First-principles data

| crystal | case | method | remark | optical (vertical) transition level ε_opt(+1→0) with respect to the valence band maximum of amorphous Al2O3 [eV] | E(q = 0, geometry of q = +1) − E(q = 0, relaxed geometry) [eV] | 1D configuration coordinate offset ΔQ, charge states +1/0 [amu^½ Å] |
|---|---|---|---|---|---|---|
| interstitial O near the interface of amorphous Al2O3 on amorphous SiO2 | 0.9 Å into the amorphous Al2O3 from interface 2, bonded to 4 Al at charge +2, bonded to 4 Al at charge -2 | HSE06 | one site in one model; a metastable level; the glass itself may hold the carrier; the defect moves or rebonds away from this site; not converged with the cell's size; this method missed its lab check; includes rebonding | 2.14 | 1.92 | 4.3 |